Q: What does GGA-PBEsol give for a substitutional ruthenium impurity at the cobalt site ($\mathrm{Ru_{Co}}$) (next to 2 Co, 6 Ni and 4 Pt) in Co$_{3}$Pt$_{2}$Ni$_{3}$ in Pmmm (1 in 12)?
A: The unit cell dimension a is 3.602 angstrom, the unit cell dimension b is 3.652 angstrom, the unit-cell edge length c is 7.188 angstrom, the average nearest-neighbor distance at the 12-coordinate dopant site is 2.581 angstrom and the volumetric strain based on volume per atom is 0.846 %.

Task: estimate the SCAN result for a neutral cadmium monovacancy ($\mathrm{V_{Cd}}$) in Li$_{2}$CdGeO$_{4}$ in C222$_{1}$ (32-atom cell).
Answer: M$_{tot}$ per cell 2 Bohr magnetons and largest on-site spin moment 0.498 Bohr magnetons

Q: What does GGA-PBE give for ZnCdCu$_{2}$F$_{8}$ in I422 (remark: doubtful)?
A: The harmonic mean of the directional hole effective masses is 1.945 m₀.

Task: estimate the rev-vdW-DF2 result for Hf$_{3}$ZrN$_{2}$ in Amm2.
Answer: computed band-gap energy 0.0 eV

Task: estimate the GGA-PBEsol result for the (110) surface of zinc-blende InP in F-43m (16.9 Å film).
Answer: conduction band minimum below the vacuum level 4.3 eV
In experiments on it, the electron affinity is 4.38 eV (single crystal, (110) face, photoelectric threshold minus gap).

Task: estimate the r2SCAN+SOC result for neutral germanium on the silicon site ($\mathrm{Ge_{Si}}$) in Hf$_{2}$V$_{2}$GeSi in P4mm (24-atom cell).
Answer: near-Fermi-level density of states (DOS, window half-width ≈ 0.4 eV) 0.421 states/eV per atom

Task: estimate the PW91 result for a neutral antimony monovacancy ($\mathrm{V_{Sb}}$) in zinc-blende GaSb (32-atom cell, Sb-rich) (remark: doubtful: it includes the strain energy of another functional's geometry).
Answer: E$_{f}$ 2.2 eV

Q: What does r²SCAN give for a neutral lithium monovacancy ($\mathrm{V_{Li}}$) in Li$_{2}$CdPd in Fm$\bar{3}$m (32-atom cell)?
A: The near-Fermi-level density of states (DOS, window half-width ≈ 0.4 eV) is 0.303 states/eV per atom.